With DFT (r2SCAN), we obtain for a (103)-oriented surface of CdZnSb₄ in P2₁2₁2₁ (remark: perhaps lowered by a distortion) a surface energy of 0.39 J/m².
With DFT (r2SCAN), we obtain for the (0001) surface of Fe7Co2 in P-3m1 a surface energy of 2.83 J/m².
With DFT (r2SCAN), we obtain for a (213)-oriented surface of BeGeB₂N₄ in I-42m (remark: may be polar) a surface energy of 2.66 J/m².
With DFT (r2SCAN), we obtain for a (100)-oriented surface of Y₄GaSe₃ in I4/mmm a surface energy of 0.67 J/m².
With DFT (r2SCAN), we obtain for a (013)-oriented surface of Ba₃Pt₄As₄ in Immm a surface energy of 0.70 J/m².
With DFT (r2SCAN), we obtain for a (10-14)-oriented surface of B₆TeO₁₂ in R-3 a surface energy of 0.59 J/m².
With DFT (r2SCAN), we obtain for the (100) surface of MnFe in Pm-3m a surface energy of 1.97 J/m².
Calculations on a (011)-oriented surface of germanium difluoride in P2₁2₁2₁ with r2SCAN+D4 yield a surface energy of 0.20 J/m².